Calculated properties

r2SCAN+D3(BJ) gives the (010) monoclinic AlGaIn2Sb4 surface (space group Cm) (6.8 Å slab) a calculated smallest direct gap of 0.683 eV.
r2SCAN+D3(BJ) predicts that a neutral Mo-on-W antisite (site 2 of 2) in WMoTe2SSe (space group P1) (24-atom cell) has a calculated widest gap near the Fermi level of 0.808 eV and a calculated gap between filled and empty levels of 0.808 eV.